Simulation summary

Calculations on WO2Cl2 (space group Pmc21) with r2SCAN+rVV10 yield a formation energy per atom of -1.8 eV per atom. In experiments on WO2Cl2 (Immm), the formation enthalpy is -780.3 kJ/mol (298.15 K).